Calculated properties

[r2SCAN] amorphous 5:1:6 indium-gallium-zinc oxide, Zn atom (bonded to 3 O and 1 H; to 4 O without the defect; 1.98 Å from the defect) at an O vacancy holding two H (charge +2; as one H on metal and a hydroxyl; the missing O was bonded to 4 Zn; nearest metals Zn at 1.9 Å, Zn at 1.9 Å, Zn at 2.0 Å, Zn at 2.0 Å and Ga at 3.6 Å) (remark: not checked against measurements; a learned potential made the glass; without the cell's charged background, about 0.2 eV higher per unit of positive charge; with the core hole its sign may differ): initial-state Zn 1s binding-energy shift (relative to its element's mean in the defect-free film) = 1.21 eV, initial-state Zn 1s binding-energy shift (relative to the same atom without the defect) = 0.79 eV
[r2SCAN] a-In-Zn-O (cation ratio In:Zn = 1:2), Zn atom (bonded to 4 O; to 3 O without the defect; 3.75 Å from the defect) at interstitial H (charge -1; as H on metal; nearest metals Zn at 1.6 Å, Zn at 1.7 Å, In at 2.8 Å, Zn at 2.8 Å and Zn at 3.3 Å) (remark: not checked against measurements; a learned potential made the glass; usually not the lowest form at this charge; without the cell's charged background, about 0.2 eV higher per unit of positive charge; with the core hole its sign may differ): initial-state Zn 1s binding-energy shift (relative to its element's mean in the defect-free film) = -0.28 eV, initial-state Zn 1s binding-energy shift (relative to the same atom without the defect) = -0.72 eV
[r2SCAN] amorphous 2:1:3 indium-gallium-zinc oxide, Zn atom (bonded to 4 O; 3.16 Å from the defect) at an O vacancy with one H 2.2 Å away (charge -1; as H on metal; the missing O was bonded to 1 Ga and 2 Zn; the metals nearest to the vacant site are In at 1.6 Å, In at 1.8 Å, Ga at 2.5 Å, Zn at 2.6 Å and Zn at 3.2 Å) (remark: not checked against measurements; a learned potential made the glass; the structure isn't a minimum in HSE06; metals trap two of the electrons, and in HSE06 such forms are almost never as stable as charge +1; includes a lasting rearrangement of the glass; without the cell's charged background, about 0.2 eV higher per unit of positive charge; with the core hole its sign may differ): initial-state Zn 1s binding-energy shift (relative to its element's mean in the defect-free film) = -0.16 eV, initial-state Zn 1s binding-energy shift (relative to the same atom without the defect) = 0.01 eV
[r2SCAN] amorphous In-Zn oxide (In:Zn = 1:3), Zn atom (bonded to 4 O; 4.00 Å from the defect) at an O vacancy (charge +2; the missing O was bonded to 2 In and 1 Zn; nearest metals In at 2.4 Å, In at 2.4 Å, Zn at 2.7 Å, Zn at 3.0 Å and Zn at 3.4 Å) (remark: not checked against measurements; a learned potential made the glass; without the cell's charged background, about 0.2 eV higher per unit of positive charge; with the core hole its sign may differ): initial-state Zn 1s binding-energy shift (relative to its element's mean in the defect-free film) = -0.53 eV, initial-state Zn 1s binding-energy shift (relative to the same atom without the defect) = -0.21 eV
[r2SCAN] a-Ga-Zn-O (cation ratio Ga:Zn = 1:2), Zn atom (bonded to 3 O; to 4 O without the defect; 2.59 Å from the defect) at an O vacancy holding one H (charge +1; as H on metal; the missing O was bonded to 1 Ga and 3 Zn; nearest metals Ga at 1.7 Å, Zn at 2.2 Å, Zn at 2.3 Å, Zn at 2.6 Å and Zn at 3.4 Å) (remark: not checked against measurements; a learned potential made the glass; without the cell's charged background, about 0.2 eV higher per unit of positive charge; with the core hole its sign may differ): initial-state Zn 1s binding-energy shift (relative to its element's mean in the defect-free film) = 0.90 eV, initial-state Zn 1s binding-energy shift (relative to the same atom without the defect) = 0.93 eV
[r2SCAN] amorphous In-Ga-Zn oxide (In:Ga:Zn = 1:3:6), Zn atom (bonded to 4 O; 3.53 Å from the defect) at an O vacancy holding two H (charge +2; as one H on metal and a hydroxyl; the missing O was bonded to 1 Ga and 3 Zn; nearest metals Ga at 1.6 Å, Zn at 2.1 Å, Zn at 2.1 Å, Zn at 2.6 Å and In at 3.4 Å) (remark: not checked against measurements; a learned potential made the glass; without the cell's charged background, about 0.2 eV higher per unit of positive charge; with the core hole its sign may differ): initial-state Zn 1s binding-energy shift (relative to its element's mean in the defect-free film) = 0.05 eV, initial-state Zn 1s binding-energy shift (relative to the same atom without the defect) = 0.13 eV
[r2SCAN] a-In-Zn-O (cation ratio In:Zn = 1:1), Zn atom (bonded to 4 O; 2.53 Å from the defect) at interstitial H (charge -1; as a hydroxyl; nearest metals Zn at 2.3 Å, Zn at 2.5 Å, In at 2.8 Å, Zn at 3.3 Å and In at 3.3 Å) (remark: not checked against measurements; a learned potential made the glass; it may ionize in a larger cell; metals trap two of the electrons, and in HSE06 such forms are almost never as stable as charge +1; without the cell's charged background, about 0.2 eV higher per unit of positive charge; with the core hole its sign may differ): initial-state Zn 1s binding-energy shift (relative to its element's mean in the defect-free film) = 0.17 eV, initial-state Zn 1s binding-energy shift (relative to the same atom without the defect) = 0.60 eV
[r2SCAN] amorphous 1:1:4 indium-gallium-zinc oxide, Zn atom (bonded to 4 O; 3.98 Å from the defect) at an O vacancy (charge +2; the missing O was bonded to 4 Zn; nearest metals Zn at 1.9 Å, Zn at 2.0 Å, Zn at 2.2 Å, Zn at 2.5 Å and Zn at 3.4 Å) (remark: not checked against measurements; a learned potential made the glass; includes a lasting rearrangement of the glass; without the cell's charged background, about 0.2 eV higher per unit of positive charge; with the core hole its sign may differ): initial-state Zn 1s binding-energy shift (relative to its element's mean in the defect-free film) = 0.86 eV, initial-state Zn 1s binding-energy shift (relative to the same atom without the defect) = 0.80 eV
[r2SCAN] amorphous InGaZnO4 cooled from the melt at 270 K/ps, Zn atom (bonded to 4 O; 2.74 Å from the defect) at interstitial H (charge +1; as a hydroxyl; nearest metals Zn at 2.3 Å, Zn at 2.6 Å, In at 2.7 Å, Ga at 2.7 Å and Zn at 2.7 Å) (remark: not checked against measurements; a learned potential made the glass; without the cell's charged background, about 0.2 eV higher per unit of positive charge; with the core hole its sign may differ): initial-state Zn 1s binding-energy shift (relative to its element's mean in the defect-free film) = 0.38 eV, initial-state Zn 1s binding-energy shift (relative to the same atom without the defect) = 0.32 eV
[r2SCAN] a-Ga-Zn-O (cation ratio Ga:Zn = 1:1), Zn atom (bonded to 4 O; 2.91 Å from the defect) at interstitial H (charge -1; as H on metal; nearest metals Ga at 1.6 Å, Zn at 2.2 Å, Ga at 2.5 Å, Zn at 2.9 Å and Zn at 3.0 Å) (remark: not checked against measurements; a learned potential made the glass; usually not the lowest form at this charge; without the cell's charged background, about 0.2 eV higher per unit of positive charge; with the core hole its sign may differ): initial-state Zn 1s binding-energy shift (relative to its element's mean in the defect-free film) = -0.14 eV, initial-state Zn 1s binding-energy shift (relative to the same atom without the defect) = -0.20 eV
[r2SCAN] amorphous In-Ga-Zn oxide (In:Ga:Zn = 2:1:2), Zn atom (bonded to 4 O; 3.64 Å from the defect) at an O vacancy with one H 2.1 Å away (charge -1; as H on metal; the missing O was bonded to 3 In and 1 Zn; the metals nearest to the vacant site are Zn at 1.7 Å, In at 1.7 Å, In at 2.1 Å, In at 2.6 Å and Zn at 3.6 Å) (remark: not checked against measurements; a learned potential made the glass; it may ionize in a larger cell; metals trap two of the electrons, and in HSE06 such forms are almost never as stable as charge +1; without the cell's charged background, about 0.2 eV higher per unit of positive charge; with the core hole its sign may differ): initial-state Zn 1s binding-energy shift (relative to its element's mean in the defect-free film) = 0.02 eV, initial-state Zn 1s binding-energy shift (relative to the same atom without the defect) = -0.02 eV
[r2SCAN] a-In-Zn-O (cation ratio In:Zn = 1:5), Zn atom (bonded to 5 O; 3.46 Å from the defect) at interstitial H (charge -1; as H on metal; nearest metals Zn at 1.7 Å, Zn at 1.7 Å, Zn at 1.7 Å, Zn at 3.3 Å and Zn at 3.4 Å) (remark: not checked against measurements; a learned potential made the glass; usually not the lowest form at this charge; without the cell's charged background, about 0.2 eV higher per unit of positive charge; with the core hole its sign may differ): initial-state Zn 1s binding-energy shift (relative to its element's mean in the defect-free film) = 0.00 eV, initial-state Zn 1s binding-energy shift (relative to the same atom without the defect) = 0.07 eV
[r2SCAN] amorphous Ga-Zn oxide (Ga:Zn = 1:5), Zn atom (with a share of the trapped electrons; neighbours O at 2.02, 2.05 and 2.19 Å; nearest metal Zn at 2.45 Å; 3.25 Å from the defect) at an O vacancy holding one H (charge -1; as H on metal; the missing O was bonded to 2 Ga and 1 Zn; nearest metals Ga at 1.6 Å, Zn at 2.0 Å, Ga at 2.9 Å, Zn at 3.0 Å and Zn at 3.3 Å) (remark: not checked against measurements; a learned potential made the glass; metals trap two of the electrons, and in HSE06 such forms are almost never as stable as charge +1; without the cell's charged background, about 0.2 eV higher per unit of positive charge; with the core hole its sign may differ): initial-state Zn 1s binding-energy shift (relative to its element's mean in the defect-free film) = 0.56 eV, initial-state Zn 1s binding-energy shift (relative to the same atom without the defect) = 0.43 eV
[r2SCAN] amorphous 2:3:1 indium-gallium-zinc oxide, Zn atom (bonded to 4 O; 3.18 Å from the defect) at interstitial H (charge -1; as H on metal; nearest metals In at 1.9 Å, In at 2.0 Å, Ga at 2.7 Å, In at 3.1 Å and Zn at 3.2 Å) (remark: not checked against measurements; a learned potential made the glass; usually not the lowest form at this charge; includes a lasting rearrangement of the glass; without the cell's charged background, about 0.2 eV higher per unit of positive charge; with the core hole its sign may differ): initial-state Zn 1s binding-energy shift (relative to its element's mean in the defect-free film) = 0.07 eV, initial-state Zn 1s binding-energy shift (relative to the same atom without the defect) = 0.13 eV
[r2SCAN] a-In-Zn-O (cation ratio In:Zn = 2:1), Zn atom (bonded to 4 O; 3.20 Å from the defect) at an O vacancy with one H 2.8 Å away (charge -1; as H on metal; the missing O was bonded to 3 In; the metals nearest to the vacant site are In at 1.4 Å, Zn at 2.0 Å, Zn at 2.4 Å, In at 2.5 Å and Zn at 3.2 Å) (remark: not checked against measurements; a learned potential made the glass; the structure isn't a minimum in HSE06; it may ionize in a larger cell; metals trap two of the electrons, and in HSE06 such forms are almost never as stable as charge +1; without the cell's charged background, about 0.2 eV higher per unit of positive charge; with the core hole its sign may differ): initial-state Zn 1s binding-energy shift (relative to its element's mean in the defect-free film) = 0.20 eV, initial-state Zn 1s binding-energy shift (relative to the same atom without the defect) = 0.08 eV
[r2SCAN] amorphous 1:2:1 indium-gallium-zinc oxide, Zn atom (bonded to 4 O; 3.16 Å from the defect) at an O vacancy holding two H (charge +2; as one H on metal and a hydroxyl; the missing O was bonded to 2 Ga and 1 Zn; nearest metals Ga at 1.7 Å, Zn at 2.1 Å, Ga at 2.9 Å, Ga at 3.1 Å and Zn at 3.3 Å) (remark: not checked against measurements; a learned potential made the glass; includes a lasting rearrangement of the glass; without the cell's charged background, about 0.2 eV higher per unit of positive charge; with the core hole its sign may differ): initial-state Zn 1s binding-energy shift (relative to its element's mean in the defect-free film) = 0.00 eV, initial-state Zn 1s binding-energy shift (relative to the same atom without the defect) = 0.34 eV